| Crystal | System | Theory | Remark | ΔG‡(25 °C, largest rise from reactants or any earlier minimum) [kJ mol⁻¹] | Common logarithm of the transition-state theory (TST) rate per bond per second with 1 molar pre-associated etchant at 25 °C |
|---|---|---|---|---|---|
| aqueous cleavage of the Si-N bond of Si(OPO(OH)2)(OH)2-NHSiH3 (a cluster model of nitride in phosphoric acid) by H3PO4 with H3O⁺ | 3 more waters included explicitly, 1 mol dm⁻³ etchant with its components already associated, proceeds associatively | PBE0-D3(BJ)/SMD//B3LYP-D4 | this method missed its lab check; ωB97M-V's Si-N barriers are far below those from measured etch rates | 27.9 | 7.9 |